Calculated properties

single Mn adatom at an A step (with a square microfacet) of Zn(0001) by transition-state theory on r²SCAN+rVV10 (remark: this method missed its lab check on barriers; the adatom is metastable, as it's lower once it enters or rearranges the surface; the prefactor is assumed, and may be tenfold off) → rate per path of hopping on the terrace (25 °C) 1.2e+11 s⁻¹